Calculated properties

When c-C5H5(a) → c-[CCHCHCHCH](a) + H(a) on Rh(211) is calculated with optB88-vdW//rev-vdW-DF2 (remark: not checked against measurements), the energy change of the surface reaction, each species adsorbed on its own is 0.25 eV.